Formula & System & Theory & Remark & Result \\
\hline
interstitial H near the interface of Al2O3 on In-terminated InP(001) & 1.5 Å into the InP from interface 2, the lower cation-terminated (001) face of InP against Al2O3, bonded to 1 P at charge +1, bonded to 2 In at charge -1 & TASK & one site in one model; a metastable level in HSE06; the same calculation in HSE06 missed its lab check & transition level above valence band of InP (+1/0) 1.71 eV; transition level above valence band of InP (0/-1) 1.12 eV \\
H_i near the HfO2/InP(001) interface with In termination & 4.5 Å into the InP from interface 2, the lower cation-terminated (001) face of InP against HfO2, bonded to 1 H at charge +1, bonded to 1 In at charge -1 & HSE06 & one site in one model; one charge is only metastable; the defect moves or rebonds away from this site; its depth differs with its charge; this method missed its lab check & transition level above valence band of InP (+1/0) 3.12 eV; transition level below conduction band of InP (+1/0) -1.80 eV; transition level above valence band of amorphous HfO2 (+1/0) 4.65 eV; transition level below conduction band of amorphous HfO2 (+1/0) 0.91 eV; transition level above valence band of InP (+1/-1) 2.07 eV; transition level below conduction band of InP (+1/-1) -0.75 eV \\